crystal; space group; functional; result
NaSrSbSe₃; P1, #1; HSE06; calculated VBM–CBM gap 2.21 eV
BiFe(BO3)2; R-3; r²SCAN+U; "shear elastic modulus 68 GPa; elastic modulus 178 GPa"